Computed values

BaMg2Tl(110) surface in Fm-3m, No. 225, slab thickness = 10.8 Å / DFT-PBEsol / mean distance to the closest neighbouring atom: 3.208 Å / separation of the film's two opposite outermost atomic planes: 10.65 Å / shortest interatomic distance d_min: 3.021 Å
Ca2TiMn2O8 in C2/m, No. 12 / DFT-PBEsol / formation energy per atom: -2.6 eV atom⁻¹
ordered GeS0.2Te0.8(010) surface in Cm, No. 8, slab thickness = 6.1 Å / HSE06@PBE (remark: doubtful) / calculated min. direct gap: 0.852 eV
BaAl2B2O7 in R32, No. 155 / DFT-PBEsol / a-axis length: 5.011 Å / lattice parameter c: 24.54 Å / mass density: 3.033 g cm⁻³ / mean distance to the closest neighbouring atom: 1.563 Å / Al–neighbour distance averaged over the 4 closest atoms: 1.752 Å [expt.: a = 5.001, c = 24.387 Å (single crystal)]
Mg4Ni3(001) surface in C2/m, No. 12, slab thickness = 16.0 Å / DFT-r2SCAN / near-Fermi-level density of states (DOS, window half-width ≈ 0.2 eV): 0.597 states/eV per atom
Th8Cd3Cu in P422, No. 89, Al_Cd (site 3 of 3), 1 in every 6 substituted / DFT-PBEsol / ΔE_sub: -0.5 eV
3R-MoSSe in R3m, No. 160, freestanding sheet, layer count 5 / PBE+D3(BJ) / mean distance to the closest neighbouring atom: 2.445 Å / thickness t measured between outermost atomic centres: 28.07 Å / average spacing between adjacent layers: 6.206 Å
YSc2N3 in I4/mmm, No. 139 / SevenNet-l3i5 (machine-learned potential) (remark: without LO-TO splitting) / top zone-centre optical mode: 601 1/cm
stannite Cu2MnSnS4, Br_S, 6.25% Br substitution / DFT-PBE / a-axis length: 5.558 Å / lattice parameter c: 10.96 Å / average distance from the dopant site to its 4 nearest neighbors: 2.784 Å / lattice volume change on a per-atom basis: 2.352 %
Cs2PbSnI4Br2 in Pmmm, No. 47 / DFT-r2SCAN / CBM effective mass: 0.14 m_0
PtCuSn2(010) surface in Pnnm, No. 58, slab thickness = 14.1 Å / DFT (LDA) / near-Fermi-level density of states (DOS, window half-width ≈ 0.2 eV): 0.503 states/eV per atom
ordered Ti0.5Zr0.5Te2 in P2/m, No. 10, freestanding sheet, layer count 2 / RPBE / vacuum work function: 4.7 eV
ScSbSeTe2, sheet / PW91 (remark: doubtful) / conduction band minimum below the vacuum level: 5.0 eV
Rb2Cd8As5P in Pm / DFT-PBE / mass density: 5.495 g cm⁻³ / mean distance to the closest neighbouring atom: 2.800 Å / a-axis length: 7.852 Å / lattice constant b: 4.536 Å / lattice parameter c: 12.79 Å / conventional unit-cell parameter β: 101.8 °
ordered Mg0.5Zn0.5HfO3 in R3, No. 146 / MACE-MPA-0+D3(BJ) (machine-learned potential) / θD from elastic constants: 477.2 K
InGa5As6(010) surface in Cm, No. 8, slab thickness = 12.2 Å / DFT (LDA) / ionisation energy: 5.0 eV
zinc-blende SiGe in F-43m, Mn substituting for Si, 1 in 16 / DFT (LDA) / M_tot per cell: 3 Bohr magnetons / maximum atom-resolved spin moment: 3.779 Bohr magnetons
MgHfSi2O7 in C2, No. 5, Al_Mg, 1 in every 4 substituted / DFT-r2SCAN (remark: doubtful: it includes the strain energy of another functional's geometry) / ΔE_sub: 3.0 eV
MnCoF4 in Cmmm, No. 65 / DFT-PBEsol (remark: not the ground state) / a-axis length: 6.711 Å / lattice constant b: 6.739 Å / lattice parameter c: 3.243 Å / mass density: 4.299 g cm⁻³ / mean distance to the closest neighbouring atom: 2.035 Å / shortest interatomic distance d_min: 1.997 Å
ordered Zr0.5Ti0.5O2(001) surface in P2/c, No. 13, slab thickness = 7.6 Å / DFT-HSE06 / conduction band minimum below the vacuum level: 3.1 eV
AlIn7P3As2Sb3 in Pm / DFT-r2SCAN / ΔH_mix relative to In8P3As2Sb3 (Pm) and Al8P3As2Sb3 (Pm): -1.201 meV/atom
TiFeI6 in R3, No. 146 / r²SCAN+rVV10 (remark: doubtful) / maximum atom-resolved spin moment: 3.714 Bohr magnetons
ordered Ge0.5Si0.5O2(100) surface in Pmn2_1, No. 31, slab thickness = 5.6 Å / PBE+D3(BJ) / ionisation energy: 8.1 eV
Ga4AsN3 in P-43m, No. 215 / DFT-PBEsol / transverse sound velocity vt of the polycrystalline aggregate: 3.493 km/s / θD from elastic constants: 482.5 K